{"formula": "MnNbO4", "sg": "No. 12", "xc": "r2SCAN+U", "mean Bader charge on manganese atoms [e]": 1.89, "mean Bader charge on niobium atoms [e]": 2.82, "mean Bader charge on oxygen atoms [e]": -1.18}
{"formula": "K3Sr3AlP4", "sg": "No. 186", "xc": "r2SCAN+rVV10", "mean Bader charge on potassium atoms [e]": 0.72, "mean Bader charge on strontium atoms [e]": 1.41, "mean Bader charge on aluminum atoms [e]": 2.08, "mean Bader charge on phosphorus atoms [e]": -2.12}